At the DFT-r2SCAN level, monoclinic Cs2Rb2TeSe (space group P2_1/m) shows an electron effective mass of 0.33 mₑ. At the DFT-r2SCAN level, Ca9Te2SeC9 (space group P-62m) (remark: doubtful) shows an electron effective mass of 1.19 mₑ.